Compound & Symmetry & Method & Energy of formation [eV/atom] \\
\hline
AgCu2Ge & Fm-3m & DFT (LDA) & 0.09 \\